{"formula": "Si₃H₈(ad) → SiH₃SiHSiH₃(ad) + H(ad) on RuSi(110) (CsCl prototype, Ru/Si-terminated) with TMM precoverage 2.1 nm⁻²", "case": "0.97 nm² cell, tmm: trimethylenemethane", "xc": "r2SCAN+rVV10//rev-vdW-DF2", "remark": "the same calculation in rev-vdW-DF2 missed its lab check on clean surfaces' barriers; an adsorbate has partly split; it may split as it lands; the barrier may be far too high, as the path may not begin at the reactant's lowest pose", "activation energy from the adsorbed reactant [eV]": 1.49}